Calculated properties

With DFT-r2SCAN, we obtain for Y2Ni2Ag3 (Cmmm) a width of hyperbolic range of 0.00 eV and a mean interband ε2 from 800 to 2500 nm of 36. With DFT-r2SCAN, we obtain for FeNiIr2 (I4/mmm) a states at the Fermi level of 0.57 per eV per atom. Calculations on triclinic Ca2PbCuF8 (P-1, No. 2) with DFT-r2SCAN yield a net moment of 0.08 μB/atom. Calculations on monoclinic C14H12N4PbS2 (Pc, No. 7) with r²SCAN+rVV10 shifted to the HSE06 gap yield a refractive index at long wavelengths of 1.86, an electronic permittivity of 3.46, a refractive index at 589 nm of 1.91, a birefringence at long wavelengths of 0.250, a birefringence at 589 nm of 0.279 and a Abbe number of 22. With DFT-r2SCAN, we obtain for orthorhombic Mg6Zn2Ga (Immm, No. 71) a plasma frequency of 5.56 eV, a rms Fermi velocity of 8.35 ×10⁵ m/s, a resistivity times mean free path of 14.1 ×10⁻¹⁶ Ω m², a lowest plasma frequency of 5.35 eV, a highest plasma frequency of 5.71 eV and a resistivity times mean free path along best axis of 13.6 ×10⁻¹⁶ Ω m². With DFT-r2SCAN, we obtain for tetragonal ErOs2Si2 (I4/mmm, No. 139) (remark: 4f levels left out) a computed band gap with spin-orbit coupling of 0.00 eV. With DFT-r2SCAN, we obtain for A15 Cr3Ir a largest spin moment within a sphere of 2.04 μB. With r²SCAN+rVV10, we obtain for orthorhombic AgBiSbS4 (Imma, No. 74) a field gradient Vzz (Sb) of -4.90 ×10²¹ V/m², a field gradient's asymmetry (Sb) of 0.39, a quadrupole coupling size (Sb) of 64.3 MHz and a highest NQR line (Sb) of 18.8 MHz. With DFT-r2SCAN, we obtain for tetragonal AgGa8Al5 (I-4, No. 82) a field gradient Vzz (Ag) of -5.71 ×10²¹ V/m² and a field gradient's asymmetry (Ag) of 0.00. Calculations on monoclinic TaTe2 (C2/m, No. 12) with DFT-HSE06 yield a computed least direct gap of 0.70 eV, a computed band gap with spin-orbit coupling of 0.12 eV and a computed least direct gap with spin-orbit coupling of 0.54 eV. Calculations on monoclinic La3Fe2In3 (C2/m, No. 12) with DFT-r2SCAN (remark: metallic, and in good metals electrons carry most of the heat) yield a bulk over shear modulus of 2.18, a longitudinal sound speed of 3.49 km/s, a transverse sound speed of 1.86 km/s, a mean sound speed of 2.08 km/s, a Debye temperature of 209 K and a minimum lattice thermal conductivity of 0.46 W/(m K). With r²SCAN+rVV10 shifted to the HSE06 gap, we obtain for rhombohedral K4Ho3BiTe8 (R-3m, No. 166) (remark: 4f levels left out) a computed onset above band gap of 0.08 eV, an onset of direct absorption at 10 per μm of 2.81 eV, a direct absorption at 589 nm of 0.00 per μm and an efficiency of an ideal solar cell 0.5 μm thick by direct absorption of 13.6 %.